DFT results

r²SCAN gives La2YIr (Pnma) an electronic density of states at the Fermi level N(E_F) of 0.90 per eV per atom.
r²SCAN predicts that AlAu₁₄Ag (P4/mmm) has an electronic density of states at the Fermi level N(E_F) of 0.32 per eV per atom.
r²SCAN gives Y5Ru4Sn (P4/mmm) an electronic density of states at the Fermi level N(E_F) of 0.47 per eV per atom.
r²SCAN predicts that PtCdSr₂O₆ (P2₁/c) has an electronic density of states at the Fermi level N(E_F) of 0.47 per eV per atom.
r²SCAN predicts that V₃₂N₃ (P2/m) has an electronic density of states at the Fermi level N(E_F) of 1.09 per eV per atom.
r²SCAN predicts that La2CrIr3As4 (P-4m2) has an electronic density of states at the Fermi level N(E_F) of 0.39 per eV per atom.
r²SCAN predicts that NbZr₄C₅ (I4/mmm) has an electronic density of states at the Fermi level N(E_F) of 0.21 per eV per atom.
r²SCAN gives Ti4N3 (R-3m) an electronic density of states at the Fermi level N(E_F) of 0.50 per eV per atom.
r²SCAN gives Pt₁₂Rh₃Ru (P4/mmm) an electronic density of states at the Fermi level N(E_F) of 1.57 per eV per atom.
r²SCAN gives Sc₆As₃P₂S (C2/m) an electronic density of states at the Fermi level N(E_F) of 0.17 per eV per atom.
r²SCAN gives Mn₃Ti₅ (P4/mmm) an electronic density of states at the Fermi level N(E_F) of 0.70 per eV per atom.
r²SCAN gives Sc₈CP₃Se₄ (R3̄m) an electronic density of states at the Fermi level N(E_F) of 0.36 per eV per atom.
r²SCAN gives MgScGe (P6̄2m) an electronic density of states at the Fermi level N(E_F) of 0.34 per eV per atom.
r²SCAN gives Sc3Ru3GeSi2 (P-62m) an electronic density of states at the Fermi level N(E_F) of 0.30 per eV per atom.
r²SCAN predicts that Ga₄Ru₂Sc₃ (C2/m) has an electronic density of states at the Fermi level N(E_F) of 0.32 per eV per atom.
r²SCAN gives Pt₅MgSi (P4/mmm) an electronic density of states at the Fermi level N(E_F) of 0.60 per eV per atom.